{"compound": "lanthanum yttrium oxide", "space_group": "P3m1", "system": "neutral vacant La site (VLa), 30-atom supercell, referenced to the pure elements", "method": "DFT-LDA", "formation energy E_f [eV]": 13.2}
{"compound": "Ga2Al4PAs5", "space_group": "P3m1", "system": "neutral Ga on the As site (GaAs) (site 4 of 5), 36-atom supercell, referenced to the pure elements", "method": "PET-OMat-S (machine-learned potential)", "formation energy E_f [eV]": 2.9}
{"compound": "HfTiB4", "space_group": "P6/mmm", "system": "neutral vacant Ti site (VTi), 24-atom supercell, referenced to the pure elements", "method": "r2SCAN meta-GGA", "formation energy E_f [eV]": 5.6}
{"compound": "GaAlAsSb", "space_group": "R3m", "system": "neutral vacant Al site (VAl), 28-atom supercell, referenced to the pure elements", "method": "DFT-LDA", "remark": "doubtful: it includes the strain energy of another functional's geometry", "formation energy E_f [eV]": 3.5}
{"compound": "BeMgO2", "space_group": "P3m1", "system": "neutral Be on the Mg site (BeMg), 36-atom supercell, referenced to the pure elements", "method": "RPBE", "remark": "doubtful: it includes the strain energy of another functional's geometry", "formation energy E_f [eV]": -0.8}
{"compound": "LaFe4P12", "space_group": "Im-3", "system": "neutral P on the Fe site (PFe), 34-atom supercell, referenced to the pure elements", "method": "DFT-LDA", "remark": "doubtful: it includes the strain energy of another functional's geometry", "formation energy E_f [eV]": 2.3}
{"compound": "Ge7Si5", "space_group": "P3m1", "system": "neutral vacant Ge site (VGe) (site 2 of 7), Ge-rich case, periodic cell with 48 atoms", "method": "PET-OMat-S (machine-learned potential)", "formation energy E_f [eV]": 3.2}
{"compound": "Ti2NbN3", "space_group": "I4/mmm", "system": "neutral vacant Nb site (VNb), 30-atom supercell, referenced to the pure elements", "method": "PET-MAD-S 1.6 (machine-learned potential)", "formation energy E_f [eV]": 0.6}